PBEsol run on ErTiSi (space group P4/nmm), (100) surface, 4.0 Å film finished: average distance from each atom to its closest neighbor = 2.638 Å, film thickness measured between the outermost atomic centers = 2.240 Å, shortest nearest-neighbor distance = 2.543 Å